ordered CdAl₀.₇₅Ga₀.₂₅AsO [P1, No. 1] / hybrid DFT (HSE06) / formation energy per atom -0.97 eV/atom
LN-type ZnTiO₃ / DFT (r2SCAN) / formation energy per atom -2.63 eV/atom [observed: ZnTiO3 (R-3): formation enthalpy -309.1 kcal/mol, or -2.681 eV/atom (298 K)]
Na₂AgPO₄ [I-42m, No. 121] / PBEsol+D3(BJ) (remark: doubtful: it includes the strain energy of another functional's geometry) / formation energy per atom -1.83 eV/atom
ordered MgSe₀.₅Te₀.₅ [P4/mmm, No. 123] / MACE-MPA-0 (machine-learned potential) / formation energy per atom -0.99 eV/atom
PbReF₆ [R-3, No. 148] / DFT (r2SCAN) (remark: doubtful: it relaxed to a cell whose proportions differ from the given one's by over 8%) / formation energy per atom -2.42 eV/atom
ordered Hf₀.₅Zr₀.₅Mo₂ [F-43m, No. 216] / PET-OMat-S (machine-learned potential) / formation energy per atom -0.15 eV/atom
LaYO₄ [Cm, No. 8] / DFT (PBEsol) / formation energy per atom -2.99 eV/atom
Sr₂Zn₂In₂GaPb₃ [C2, No. 5] / DFT (r2SCAN) / formation energy per atom -0.31 eV/atom
NaIrS₂ [P-3m1, No. 164] / r2SCAN+D3(BJ)-ATM / formation energy per atom -0.94 eV/atom
Ti₃Pt₃Ge₂Sn [I-4m2, No. 119] / WC / formation energy per atom -0.87 eV/atom
Zr4GaZnC2 [P-6m2] / PET-OMAD-S (machine-learned potential) / formation energy per atom -0.70 eV/atom
Ti₄Ru₃In [P4/mmm, No. 123] / r2SCAN+rVV10 (remark: doubtful: it includes the strain energy of another functional's geometry) / formation energy per atom -0.57 eV/atom
ordered CdSe₀.₈Te₀.₂ [C2/m, No. 12] / LAK (remark: doubtful: it includes the strain energy of another functional's geometry) / formation energy per atom -0.58 eV/atom
ordered Hg₀.₇₅Zn₀.₂₅S₀.₇₅Te₀.₂₅ [R3m, No. 160] / hybrid DFT (HSE06) / formation energy per atom -0.37 eV/atom
ordered RbVBr₂.₅Cl₀.₅ [Amm2, No. 38] / r2SCAN+rVV10 (remark: not the ground state) / formation energy per atom -1.81 eV/atom
Sc₂ZrAg₃ [P4/mmm, No. 123] / r2SCAN+SOC / formation energy per atom -0.17 eV/atom